Computed values

According to r²SCAN, a neutral Si vacancy (site 1 of 4) in Ti4PtNi3Si4 (Pm) (24-atom cell) has an average DOS within approximately ±0.4 eV of the Fermi level of 0.618 states/eV per atom.
At the r²SCAN level, S substituting for N (next to 2 Mo and 4 Ti) in Ti4MoN5 (C2/m) (1 in 15) shows an average DOS within approximately ±0.4 eV of the Fermi level of 0.394 states/eV per atom.
According to LDA, IrNiSi4 (R-3m) has an average DOS within approximately ±0.4 eV of the Fermi level of 0.235 states/eV per atom.
According to GGA-PBE, C11b tungsten disilicide has an average DOS within approximately ±0.4 eV of the Fermi level of 0.139 states/eV per atom.
According to LDA, VRu2Fe (Fm-3m) has an average DOS within approximately ±0.4 eV of the Fermi level of 1.014 states/eV per atom, a spin polarization near EF of -18.70 % and a highest spin moment of any atom of 2.835 μ_B.
At the GGA-PBEsol level, Sn incorporated on the Al sublattice (site 4 of 6) in tetragonal RuNiAl2 (P4mm) (with 16.7% tin) shows an average DOS within approximately ±0.4 eV of the Fermi level of 0.484 states/eV per atom.
At the GGA-PBEsol level, a neutral C-site vacancy (site 1 of 3) in trigonal Ge3Si2C3 (P3m1) (32 atoms per supercell) shows an average DOS within approximately ±0.4 eV of the Fermi level of 0.184 states/eV per atom.
According to r²SCAN, TaMoN (P4/nmm) has an average DOS within approximately ±0.4 eV of the Fermi level of 0.266 states/eV per atom.
According to GGA-PBEsol, a neutral Bi-site vacancy (8-fold site) in monoclinic SrRuBi2 (C2/m) (32 atoms per supercell) (remark: doubtful) has an average DOS within approximately ±0.4 eV of the Fermi level of 0.473 states/eV per atom.
According to LDA, Nb incorporated on the Ta sublattice in hexagonal TaMoC2 (P-6m2) (on 1 of 9 sublattice sites) has an average DOS within approximately ±0.4 eV of the Fermi level of 0.478 states/eV per atom.
At the GGA-PBEsol level, hexagonal ordered Zr0.25Ti0.75B2 (P6/mmm) shows an average DOS within approximately ±0.4 eV of the Fermi level of 0.122 states/eV per atom.
At the BLYP level, C40 NbSi2 (P6222) shows an average DOS within approximately ±0.4 eV of the Fermi level of 0.322 states/eV per atom.